Simulation summary

Al1 Hf1 (space group Cmcm), Hf-rich by 0.2 at.%; PBEsol + transition-state theory with r2SCAN vibrations (remark: the same calculation in r2SCAN missed its lab check on diffusion in compounds; a lower path may exist); Ea of Hf net-transport diffusivity (not tracer) at 300 °C, ∥ c 2.24 eV; log10 of the mass-transport (non-tracer) diffusion coefficient of Hf along the c axis in cm²/s at 100 °C -36.0; log10 of the mass-transport (non-tracer) diffusion coefficient of Hf along the c axis in cm²/s at 300 °C -25.4; log10 of the mass-transport (non-tracer) diffusion coefficient of Hf along the c axis in cm²/s at 400 °C -22.5